Within spin-polarised G₀W₀@HSE06 (with r2SCAN+U's spin-orbit coupling added), Ni2CdO4 (space group I4_1/amd) is found to have a conduction band edge spin splitting (HSE06+G0W0 with SOC) of 0.51 eV, a HSE06+G0W0 band gap with spin-orbit coupling of 1.86 eV and an energy of the lowest unoccupied d state above the CBM (G0W0 on HSE06, with SOC) of 0.00 eV.
V3K3O8 (space group P-3m1) was studied in spin-polarised G₀W₀@HSE06 (with r2SCAN+U's spin-orbit coupling added), where its conduction band edge spin splitting (HSE06+G0W0 with SOC) equals 0.00 eV, its HSE06+G0W0 band gap with spin-orbit coupling equals 3.38 eV and its energy of the lowest unoccupied d state above the CBM (G0W0 on HSE06, with SOC) equals 0.00 eV.